According to r2SCAN molecular dynamics, the recoil ejection of Al from the surface of initially clean NiAl(110) with 4.3 Cl atoms added per nm² (kick along the outward normal to the Al atom, which has 6 Al-Ni, 4 Al-Al and 1 Al-Cl bonds to the surface and lies 1.92 Å below the highest atom, 0.92 nm² cell at 0 K, one trajectory after a recoil of 9.264 eV) has a local magnetic moment in the atomic spheres of the Al at 62.24 fs of 0.00 Bohr magnetons, a local magnetic moment in the atomic spheres of the Al at 75.4 fs of 0.00 Bohr magnetons, a local magnetic moment in the atomic spheres of the Al at 89.4 fs of 0.00 Bohr magnetons, a local magnetic moment in the atomic spheres of the Al at 104.1 fs of 0.06 Bohr magnetons, a local magnetic moment in the atomic spheres of the Al at 121.49 fs of 0.08 Bohr magnetons and a local magnetic moment in the atomic spheres of the Al at 141.69 fs of 0.09 Bohr magnetons. At the r2SCAN molecular dynamics level, the recoil ejection of Al from the surface of bare Al(110) surface (kick along the outward normal to the Al atom, which has 11 Al-Al bonds to the surface and lies 1.28 Å below the highest atom, 0.90 nm² cell at 0 K, one trajectory after a recoil of 5.462 eV) shows a local magnetic moment in the atomic spheres of the Al at 8.59 fs of 0.00 Bohr magnetons, a local magnetic moment in the atomic spheres of the Al at 17.82 fs of 0.00 Bohr magnetons, a local magnetic moment in the atomic spheres of the Al at 25.88 fs of 0.00 Bohr magnetons, a local magnetic moment in the atomic spheres of the Al at 35.66 fs of 0.00 Bohr magnetons, a local magnetic moment in the atomic spheres of the Al at 43.9 fs of 0.00 Bohr magnetons and a local magnetic moment in the atomic spheres of the Al at 54.2 fs of 0.00 Bohr magnetons.